First-principles data

rigid-ion Morse (force field) gives layered lithium chromium oxide (-1.6% uniaxial strain along [0001]) (remark: not the ground state) a minimum optical phonon frequency ω_min at the Γ point (imaginary modes negative) of 283.3 cm⁻¹.
GGA-PBEsol predicts that Mg4IrPdIn2 (space group P-6m2) has a minimum optical phonon frequency ω_min at the Γ point (imaginary modes negative) of 59.09 cm⁻¹.
PET-OMat-S (machine-learned potential) gives YPt5As (space group P4/mmm) a minimum optical phonon frequency ω_min at the Γ point (imaginary modes negative) of 74.57 cm⁻¹.
GGA-PBEsol gives CoPt5Cu4 (space group P4/mmm) a minimum optical phonon frequency ω_min at the Γ point (imaginary modes negative) of 43.62 cm⁻¹.
GGA-PBEsol gives Y4Pd2ZnGa (space group R-3m) a minimum optical phonon frequency ω_min at the Γ point (imaginary modes negative) of 54.60 cm⁻¹.
GGA-PBEsol predicts that PbGeSeO6 (space group P312) has a minimum optical phonon frequency ω_min at the Γ point (imaginary modes negative) of 83.83 cm⁻¹, a relative permittivity εr (electronic contribution, averaged over directions) of 4.803 and an orientationally averaged refractive index in the long-wavelength limit of 2.192.
MACE-MPA-0 (machine-learned potential) predicts that Li2CdGeSe3Te (space group Cm) has a minimum optical phonon frequency ω_min at the Γ point (imaginary modes negative) of 44.70 cm⁻¹.
HSE predicts that Cd2CoPtN (space group P4/mmm) has a minimum optical phonon frequency ω_min at the Γ point (imaginary modes negative) of -44.01 cm⁻¹.